DFT results

We ran hybrid DFT (HSE06) on Al$_{2}$Nb in P6$_{4}$22 and found that its formation energy from the elements is -0.16 eV/atom.